Computed values

Formula & System & Method & Remark & Mean F-Si ICOHP (added F bonded to 1 Si) [eV] & Mean F-Si bond order ICOBI (added F bonded to 1 Si) \\
\hline
Si(111)-(2×2) with adatoms and rest atoms and 7.8 HF nm⁻² adsorbed on the initially clean surface & surface unit cell of 1.53 nm² & r2SCAN+rVV10 & a rebuilt layer, which a real surface needn't reach; from a provisional projection & -8.62 & 0.68 \\